Simulation summary

| Formula | Symmetry | System | Method | Volume [Å³ per atom] |
|---|---|---|---|---|
| ordered NaTa0.5Nb0.5O3 | #225 | uniaxially strained by +1% along [110] | DFT-PBEsol | 12.3 |